| Formula | Space group | Method | Calculated band gap [eV] |
|---|---|---|---|
| AlAsO4 | Cmmm | DFT-HSE06 | 3.6 |